Simulation summary

| Compound | Space group | System | Functional | Calculated band gap [eV] |
|---|---|---|---|---|
| V3PO7 | - | (11-20) film, about 8 Å thick (on the ordered crystal's own axes), with Ti for the outermost V | HSE06 | 2.03 |
| Fe3RuTa2 | P63/mmc, no. 194 | - | HSE12 | 0.00 |
| CdClI | P21/m, no. 11 | free-standing 2D crystal, 3 layers | HISS | 4.07 |
| Ni4Pd3Co(100) surface | I4/mmm, no. 139 | 9.2 Å film | HSE06 | 0.00 |